Task: estimate the LC-ωPBE-D3(BJ)/SMD//B3LYP-D4 result for the breaking of the Si-Sn bond in a cluster model of SiGeSn, SiH2(OH)-SnH3, on reaction with F⁻ in the aqueous phase (3 further explicit waters, etchant at 1 mol/L, associative path) (remark: this method missed its lab check; rough, as its top isn't a saddle).
Answer: effective activation Gibbs energy at 25 °C (maximum rise above the lowest preceding minimum, reactants included) 42.2 kJ mol⁻¹ and per-bond log10 TST rate (rate in s⁻¹) for 1 M etchant at T = 25 °C 5.4

Q: What does ωB97M-V/C-PCM//B3LYP-D4 give for water-induced Si–C bond rupture in a low-κ organosilicate modeled as a Si(OSiH3)2(OH)-CH3 cluster in aqueous solution (3 further explicit waters, in pure water, an alternative to the lowest path found, dissociative path) (remark: this method missed its lab check; rough, as a constrained structure stands in for a saddle)?
A: The effective activation Gibbs energy at 25 °C (maximum rise above the lowest preceding minimum, reactants included) is 220.6 kJ mol⁻¹.

Task: estimate the ωB97M-V/SMD//B3LYP-D4 result for aqueous W-O scission with HF2⁻ as the etching species (WO2(OH)-OWO2OH cluster for WO3) (1 further explicit water, etchant at 1 mol/L, an alternative to the lowest path found, direct path with no adduct) (remark: this method missed its lab check; the metal has fewer neighbors than in many solids, so may react far more easily than its film; the metal may hold too few waters; with so few waters the barrier may be far off; ωB97M-V's barriers on metals are below measured ones; forms with a further bridge, which can be much lower, were left out).
Answer: effective activation Gibbs energy at 25 °C (maximum rise above the lowest preceding minimum, reactants included) 13.0 kJ mol⁻¹

Q: What does LC-ωPBE-D3(BJ)/SMD//B3LYP-D4 give for Mo–O scission by 2 HF(aq) in the MoO2(OH)-OMoO2OH cluster representing MoO3 (3 further explicit waters, etchant at 1 mol/L, its parts already together, a path on which the metal first binds the new group) (remark: this method missed its lab check; a lower path may exist; the metal has fewer neighbors than in many solids, so may react far more easily than its film; the metal may hold too few waters; ωB97M-V's barriers on metals are below measured ones; forms with a further bridge, which can be much lower, were left out)?
A: The effective activation Gibbs energy at 25 °C (maximum rise above the lowest preceding minimum, reactants included) is 25.6 kJ mol⁻¹ and the log₁₀(k_TST/s⁻¹) per bond (25 °C, [preassociated etchant] = 1 M) is 8.3.